Simulation summary

MgInGaS₄ (Imma, No. 74) by HSE => computed least direct gap 1.84 eV, computed band gap with spin-orbit coupling 1.84 eV